DFT results

Within LDA, rock-salt MgO with 2 Zr for Mg and 2 Mg vacancies per 16 formula units (lowest-energy arrangement found, stress-free, space group C2/m, pseudocubic axes with a ≤ b ≤ c, single domain at 0 K, clamped strain) (remark: not checked against measurements; r2SCAN+rVV10 misses the rise in permittivity seen in real (Be,Mg)O films) is found to have a secant permittivity along c between ±1 MV/cm of 13.7, a polarization change ΔP along c under an applied field of 1 MV/cm of 1.13 μC/cm² and a dielectric energy density at an applied field of 1 MV/cm in the c direction of 0.57 J/cm³. TiO2 in the rutile structure with Ti partially replaced by Zn and Sb (2 and 4, respectively, in 12 formula units) (lowest arrangement found, stress-free, space group Cmmm, the ideal rutile cell's axes a ≤ b, single domain at 0 K and fixed strain) was studied in PBEsol (remark: the same calculation in r2SCAN+rVV10 missed its lab check; undoped rutile TiO2 comes out much too soft), where its secant permittivity along c between ±1 MV/cm equals 43.9, its polarization change ΔP along c under an applied field of 1 MV/cm equals 3.80 μC/cm² and its dielectric energy density at an applied field of 1 MV/cm in the c direction equals 1.89 J/cm³. Within LDA, rutile TiO2 with 2 La for Ti and 2 interstitial Li in 8 formula units (lowest arrangement found, stress-free, space group P1, the ideal rutile cell's axes a ≤ b, single domain at 0 K and fixed strain) (remark: the same calculation in r2SCAN+rVV10 missed its lab check; the rutile cell is partly reconstructed; another form of the cell is lower in this method; undoped rutile TiO2 comes out much too soft) is found to have an a-axis large-signal dielectric constant κ for a ±1 MV/cm field swing of 21.4, a ΔP_a at E = 1 MV/cm of 1.81 μC/cm² and a W_st (1 MV/cm, E ∥ a) of 0.90 J/cm³. perovskite (SrHfO3)_8 containing 1 substitutional Ce at Hf positions (zero-stress P-1 structure, a_pc ≤ b_pc ≤ c_pc, single domain, fixed strain, T = 0 K) was studied in r2SCAN+rVV10 with PBEsol's Born charges and ε∞ (remark: not checked against measurements), where its a-axis large-signal dielectric constant κ for a ±1 MV/cm field swing equals 31.1, its ΔP_a at E = 1 MV/cm equals 2.67 μC/cm² and its W_st (1 MV/cm, E ∥ a) equals 1.33 J/cm³.